Relaxed structures from a DFT study of gaseous PtHMe(cod); name: (1,5-cyclooctadiene)hydrido(methyl)platinum

They can include metastable forms and fragments. An ion may have rearranged or come apart. Learned potentials proposed many of the starting structures.

The cation of PtHMe(cod) (9 C, 16 H and 1 Pt atoms, charge +1, doublet), relaxed in ωB97X-D3(BJ):
26
pbc="F F F"
Pt 0.194 0.365 1.247
H -0.724 0.443 2.508
C 1.311 0.979 2.889
H 1.702 1.904 2.425
H 2.028 0.14 2.929
H 0.866 1.177 3.867
C -0.092 0.964 -1.852
C -1.419 1.262 -1.127
C -1.674 0.438 0.112
C -1.328 -0.912 0.31
C -0.708 -1.818 -0.745
C 0.834 -1.839 -0.743
C 1.495 -0.505 -0.471
C 1.077 0.724 -0.916
H 0.153 1.824 -2.492
H -0.196 0.106 -2.528
H -1.448 2.321 -0.828
H -2.269 1.123 -1.819
H -2.427 0.854 0.792
H -1.829 -1.418 1.143
H -1.099 -1.53 -1.73
H -1.065 -2.842 -0.567
H 1.183 -2.542 0.028
H 1.205 -2.237 -1.703
H 2.484 -0.555 0.005
H 1.746 1.575 -0.735

The anion of PtHMe(cod) (9 C, 16 H and 1 Pt atoms, charge -1, doublet), relaxed in ωB97X-D3(BJ):
26
pbc="F F F"
Pt -0.004 1.379 0.108
H 0.618 2.657 0.884
C -1.193 2.765 -0.933
H -1.826 3.35 -0.24
H -0.593 3.497 -1.506
H -1.871 2.262 -1.651
C -1.267 -1.153 1.277
C 0.212 -1.263 1.702
C 1.026 -0.002 1.398
C 1.794 0.155 0.2
C 1.799 -0.855 -0.936
C 0.39 -1.339 -1.334
C -0.691 -0.282 -1.103
C -1.489 -0.24 0.084
H -1.682 -2.171 1.092
H -1.844 -0.736 2.119
H 0.256 -1.465 2.787
H 0.685 -2.14 1.226
H 1.408 0.518 2.283
H 2.698 0.773 0.263
H 2.26 -0.362 -1.808
H 2.448 -1.729 -0.696
H 0.135 -2.267 -0.794
H 0.398 -1.62 -2.402
H -1.163 0.102 -2.015
H -2.504 0.165 -0.005

The neutral form of PtH(cod) (8 C, 13 H and 1 Pt atoms, doublet), relaxed in ωB97X-D3(BJ):
22
pbc="F F F"
Pt 1.739 0.52 -0.616
H 3.292 0.118 -0.395
C -1.104 -0.601 -1.203
C -0.213 -1.778 -0.754
C 0.919 -1.396 0.175
C 0.845 -0.481 1.217
C -0.415 0.255 1.636
C -0.587 1.63 0.955
C -0.143 1.682 -0.492
C -0.336 0.69 -1.441
H -1.907 -0.421 -0.474
H -1.61 -0.885 -2.138
H -0.836 -2.562 -0.284
H 0.241 -2.241 -1.643
H 1.782 -2.07 0.159
H 1.678 -0.467 1.927
H -0.385 0.409 2.725
H -1.292 -0.382 1.449
H -1.639 1.96 1.04
H 0.012 2.374 1.504
H 0.131 2.679 -0.857
H -0.172 0.967 -2.489

The cation of PtH(cod) (8 C, 13 H and 1 Pt atoms, charge +1, singlet), relaxed in ωB97X-D3(BJ):
22
pbc="F F F"
Pt 1.742 0.445 -0.558
H 3.131 -0.123 -0.14
C -1.138 -0.623 -1.171
C -0.202 -1.772 -0.742
C 0.961 -1.363 0.128
C 0.925 -0.383 1.175
C -0.336 0.343 1.625
C -0.595 1.674 0.887
C -0.208 1.687 -0.577
C -0.414 0.673 -1.481
H -1.904 -0.435 -0.407
H -1.682 -0.939 -2.072
H -0.774 -2.551 -0.208
H 0.217 -2.266 -1.632
H 1.77 -2.101 0.181
H 1.728 -0.45 1.919
H -0.245 0.554 2.699
H -1.189 -0.343 1.521
H -1.66 1.949 0.983
H -0.032 2.477 1.386
H 0.114 2.658 -0.977
H -0.209 0.888 -2.538

The anion of PtH(cod) (8 C, 13 H and 1 Pt atoms, charge -1, singlet), relaxed in ωB97X-D3(BJ):
22
pbc="F F F"
Pt 1.83 0.875 -1.06
H 2.478 0.984 -2.602
C 0.314 -1.894 -0.311
C 0.73 -1.207 0.998
C 1.384 0.17 0.862
C 0.745 1.425 0.623
C -0.738 1.736 0.483
C -1.712 0.563 0.273
C -1.498 -0.192 -1.014
C -0.638 -1.191 -1.246
H -0.103 -2.896 -0.076
H 1.234 -2.072 -0.892
H 1.473 -1.876 1.466
H -0.115 -1.184 1.709
H 2.306 0.242 1.458
H 1.277 2.291 1.049
H -0.857 2.45 -0.354
H -1.071 2.276 1.393
H -2.737 0.975 0.268
H -1.666 -0.113 1.138
H -2.049 0.192 -1.883
H -0.587 -1.555 -2.28

The neutral form of PtHMe (1 C, 4 H and 1 Pt atoms, singlet), relaxed in ωB97X-D3(BJ):
6
pbc="F F F"
Pt -1.314 -0.668 0.272
H -1.616 0.596 1.053
C 0.484 -0.05 -0.25
H 0.914 -0.854 -0.866
H 1.11 0.109 0.631
H 0.422 0.867 -0.84

The cation of PtHMe (1 C, 4 H and 1 Pt atoms, charge +1, doublet), relaxed in ωB97X-D3(BJ):
6
pbc="F F F"
Pt -1.359 -0.598 0.315
H -1.465 0.7 1.09
C 0.49 -0.074 -0.275
H 0.807 -0.918 -0.898
H 1.111 0.037 0.614
H 0.415 0.852 -0.845

The anion of PtHMe (1 C, 4 H and 1 Pt atoms, charge -1, doublet), relaxed in ωB97X-D3(BJ):
6
pbc="F F F"
Pt -1.268 -0.222 0.468
H -2.303 0.611 1.41
C 0.627 -0.095 -0.345
H 0.797 -1.016 -0.931
H 1.41 -0.038 0.422
H 0.736 0.759 -1.025
